| Crystal | Symmetry | System | Method | Result |
|---|---|---|---|---|
| TlCuBeSe2 | I-4m2, #119 | - | r2SCAN+rVV10 | volume 20.3 Å³ per atom |
| Pt5Si2 | C2/c, #15 | (1 1 -1) facet | DFT (r2SCAN) | surface energy 1.49 J/m² |
| TaSBr | Imm2, #44 | (0 0 1) facet | the study of adsorption in HSE06+D4 (starting from r2SCAN's structures) | adsorption energy of CO by HSE06+D4 -1.26 eV |
| LaCuBi2 | P4/nmm, #129 | (0 0 1) facet | the study of adsorption in BEEF-vdW (on RPBE's structures) | spread of the adsorption energy of H over BEEF-vdW's ensemble 0.08 eV |